DFT results

compound & symmetry & case & functional & remark & result \\
\hline
Cr$_2$WSi$_6$ & C222 & neutral missing W atom (VW), relative to the pure elements, supercell of 36 atoms & rVV10 & doubtful: it includes the strain energy of another functional's geometry & defect formation enthalpy ΔH$_f$ 1.96 eV \\
Cu$_3$LaBa$_2$O$_6$ & P4/mmm & substitutional Sr on the Ba site (SrBa), 1 in every 4 substituted & PBE & doubtful: it includes the strain energy of another functional's geometry & substitutional energy 0.06 eV \\
AgAu & R-3m & (11-20) slab, 8.8 Å thick film & PBEsol & - & work function 4.63 eV \\
TiTaCN & R3m & O substituting for N, 14.3% O & LDA & doubtful: the average over energy may be far from the value at the Fermi level itself, and can even change the other way & N(E) within ~0.4 eV of E$_F$ 0.342 states/eV per atom \\
CaSrSi & Pnma & (001) slab, 9.1 Å thick film & PBE & - & average nearest-neighbor distance ⟨d$_{NN}$⟩ 3.038 Å; film thickness (nucleus to nucleus) 7.673 Å; separation of the closest pair of atoms 2.969 Å \\
Cu$_2$Ni & Fm-3m & (110) slab, 5.6 Å thick film & r²SCAN+rVV10 & - & surface energy per unit area 1.73 J/m^2 \\
CaHfNi10 & P6/mmm & Cd substituting for Ni (site 1 of 3), 10% Cd & LAK & - & N(E) within ~0.4 eV of E$_F$ 0.794 states/eV per atom; spin polarisation in the vicinity of the Fermi level -48.75 %; maximum local spin moment 0.493 μB \\
ordered Ga$_{0.25}$Al$_{0.75}$ & C2/m & - & PBE & - & cell parameter a 9.607 Å; unit cell dimension b 2.926 Å; cell parameter along the c axis 4.922 Å; calculated density 3.677 g/cm3; average nearest-neighbor distance ⟨d$_{NN}$⟩ 2.858 Å; conventional unit cell angle β 100.5 ° \\
ε-TaN & P-62m & substitutional Zr on the Ta site (ZrTa) (3-fold site), 1 in every 18 substituted & PBEsol & - & N(E) within ~0.4 eV of E$_F$ 0.091 states/eV per atom \\
ordered Sn$_{0.5}$Si$_{0.5}$O$_2$ & Cmmm & (010) slab, 9.8 Å thick film & PBEsol+D3 & doubtful: it includes the strain energy of another functional's geometry & surface energy per unit area 1.58 J/m^2 \\
SnIn$_2$BiCu$_2$Au$_3$ & P3m1 & - & PBE+D3(BJ) & - & N(E) within ~0.4 eV of E$_F$ 0.342 states/eV per atom \\
Sc$_2$YN$_3$ & P-3m1 & neutral Y-on-Sc antisite defect (YSc), supercell size: 24 atoms & PBEsol & - & N(E) within ~0.4 eV of E$_F$ 0.042 states/eV per atom \\
MgSe$_2$O$_5$ & Pbcn & substitutional In on the Se site (InSe), 1 in every 8 substituted & r2SCAN & - & total spin moment m$_s$ of the cell 1 μB; maximum local spin moment 0.259 μB \\
YSeH & P-6m2 & substitutional Hf on the Y site (HfY), biaxially strained by +0.5% in the ordered crystal's own (0001) plane, 1 out of 8 & PBE & doubtful & substitutional energy 2.53 eV \\
ordered In$_{0.5}$Ga$_{0.5}$S & R3m & free-standing 2D crystal, 3-layer stack & HSE06@PBE & doubtful & VBM depth below vacuum 6.68 eV \\
Fe$_2$Mn & P-3m1 & (0001) slab, 11.9 Å thick film & PBEsol & doubtful & work function 4.07 eV \\